Calculated properties

CuMgAs2 (space group Fmmm) / r2SCAN / volume per atom: 18.0 A^3/atom
Sr2MnB2O6 (space group R-3m) / r²SCAN+U / volume per atom: 11.9 A^3/atom
Am3YN4 (space group Cmmm) / r2SCAN / volume per atom: 15.4 A^3/atom
BaRbPSe4 (space group P21/m) / r²SCAN+rVV10 / volume per atom: 31.4 A^3/atom
YHoK2Te4 (space group P2/m) / r²SCAN+rVV10 / volume per atom: 34.7 A^3/atom
MnCu2S3 (space group C2/m) / r2SCAN / volume per atom: 17.1 A^3/atom
AuNb3Ta2 (space group P4/mmm) / r2SCAN / volume per atom: 17.9 A^3/atom
Zr2YF11 (space group Ibam) / r2SCAN / volume per atom: 14.5 A^3/atom
NiTeS2 (space group R-3m) / r2SCAN / volume per atom: 19.9 A^3/atom
CoYSr2O6 (space group I4/mmm) / r²SCAN+U / volume per atom: 12.9 A^3/atom
NpMnCl5 (space group C2/c) / r²SCAN+U+rVV10 / volume per atom: 31.0 A^3/atom
IrNi9Cr2 (space group P-1) / r2SCAN / volume per atom: 11.2 A^3/atom
NaLiGeF6 (space group P312) / r2SCAN / volume per atom: 11.8 A^3/atom
AuCuCs2I6 (space group I4/mmm) / r²SCAN+rVV10 / volume per atom: 39.0 A^3/atom
AlGa3Pd4Ca2 (space group P-4m2) / r2SCAN / volume per atom: 18.6 A^3/atom
V4Mo (space group R-3m) / r2SCAN / volume per atom: 13.7 A^3/atom